Simulation summary

According to RPBE//rev-vdW-DF2, the reaction cyclo[C(CHCH2)CH(O)CHCHCHCH]* + O* → cyclo[C(CHCH)CH(O)CHCHCHCH]* + OH* on Ru(10-15) has an activation energy Ea (reference: reactants adsorbed separately) of 2.08 eV.